Simulation summary

According to DFT-PBE, a neutral In vacancy (site 1 of 6) in In6P4SbAs (space group Pm) (24-atom cell, from the pure elements) (remark: doubtful: it includes the strain energy of another functional's geometry) has an E_f of 3.38 eV.

Measurements on bulk ZnO (phase not stated) find a band gap of 3.2 eV (probably optical gap). At the HSEsol level, a (0 0 1) slab of B1 ZnO (film thickness 6.4 Å) shows a calculated VBM–CBM gap of 2.33 eV.

According to DFT-PBE, the (001) surface of rock-salt InN (space group Fm-3m) (9.4 Å film) (remark: doubtful) has a N(E) within ~0.2 eV of EF of 0.084 states/eV per atom.

At the DFT-PBE level, Rb on the K site in KCaCO3F (space group P-6m2) (substitution level 1/4) shows an a of 5.175 Å, a c-axis length of 4.530 Å, an average of the 9 shortest interatomic distances from the doping site of 2.923 Å and a lattice volume change on a per-atom basis of 1.169 %.

According to GLLB-SC, the (11-20) surface of CdZnTe2 (space group P3m1) (9.0 Å film) has a calculated min. direct gap of 2.848 eV.

According to PBE+D3(BJ), Ga on the Sn site (next to 6 S) in ordered SnS1.5Se0.5 (space group P3m1) (+1% biaxial strain in the (0001) plane, 1/8 doping) has an a of 3.746 Å, a c-axis length of 11.18 Å, an average of the 6 shortest interatomic distances from the doping site of 2.526 Å and a lattice volume change on a per-atom basis of -3.987 %.

According to DFT-r2SCAN, a neutral vacancy on the Zr sublattice in ZrSiO (space group P4/nmm) (periodic cell with 24 atoms) has a N(E) within ~0.4 eV of EF of 0.161 states/eV per atom.

According to DFT-PBEsol, the (10-10) surface of hexagonal-diamond Ge (space group P63/mmc) (10.4 Å film, hydrogen-capped) has a calculated VBM–CBM gap of 0.63 eV.